DFT results

crystal; symmetry; system; functional; remark; computed widest gap near the Fermi level [eV]; computed gap between filled and empty levels [eV]
Cd4HgZnTe6; R3; bismuth replacing tellurium (next to 4 Cd), 1 in 12; r2SCAN+D4; doubtful: the moment doesn't fit the electron count, so bands are partly filled on this k-mesh; 0.441; 0.000